Na2LiWO3F3 in R3 | DFT-LDA (remark: doubtful: the cell and its end members may not have kept one structure) | ΔE_mix vs. R3 Na3WO3F3 and R3 Li3WO3F3 10.55 meV per atom